First-principles data

formula; case; theory; hole conductivity effective mass (directional harmonic mean) [m₀]; experimental value
B3 AlSb; [111] axis strained uniaxially by +0.75%; PBE+D3(BJ); 0.182; unstrained AlSb (zincblende, F-43m): hole mass = 0.4 m_e (300 K)